Calculated properties

[PET-OMat-S+D3(BJ) (machine-learned potential)] Al5In2As7 (#119), neutral antisite Al on the As sublattice (Al_As) (site 4 of 4), 28-atom supercell, elemental reference states: ΔE_f = 3.52 eV
[PET-OMat-S+D3(BJ) (machine-learned potential)] Ga5InP6 (#156), neutral antisite In on the P sublattice (In_P) (site 5 of 6), 36-atom supercell, elemental reference states: ΔE_f = 2.91 eV
[PBEsol] AlGaO3 (#161), neutral antisite Al on the Ga sublattice (Al_Ga), 40-atom supercell, elemental reference states: ΔE_f = -2.91 eV
[r2SCAN] AlInAsSb (#160), neutral vacant Al site (Va_Al), 28-atom supercell, elemental reference states: ΔE_f = 0.87 eV
[PBE] α′-InAg3, neutral antisite Ag on the In sublattice (Ag_In), in the silver-rich limit, using a cell of 32 atoms (remark: doubtful): ΔE_f = -0.22 eV
[PET-MAD-S 1.6 (machine-learned potential)] WTaN2 (#25), neutral vacant N site (Va_N) (next to 4 Ta and 2 W), 32-atom supercell, elemental reference states: ΔE_f = 1.77 eV
[SCAN] Ga3Al3N5P (P3m1), neutral N vacancy (site 5 of 5), 36-atom cell, from the pure elements (remark: doubtful: it includes the strain energy of another functional's geometry): ΔE_f = 3.81 eV
[PET-OMat-S (machine-learned potential)] Ge13Si (#160), neutral vacant Ge site (Va_Ge) (site 10 of 13), in the germanium-rich limit, using a cell of 42 atoms: ΔE_f = 2.36 eV
[PBEsol] zincblende ZnO, neutral O interstitial (O_i), in the zinc-rich limit, using a cell of 32 atoms: ΔE_f = 4.85 eV
[PBEsol] NbTaHfC3 (#107), neutral antisite Ta on the Hf sublattice (Ta_Hf), 30-atom supercell, elemental reference states: ΔE_f = 0.54 eV
[MACE-MPA-0+D3(BJ) (machine-learned potential)] rutile TiO2 (P42/mnm), neutral H interstitial, 24-atom cell, O-rich: ΔE_f = -0.32 eV
[MACE-MPA-0 (machine-learned potential)] GaP, neutral antisite Ga on the P sublattice (Ga_P), in the gallium-rich limit, using a cell of 32 atoms: ΔE_f = 0.64 eV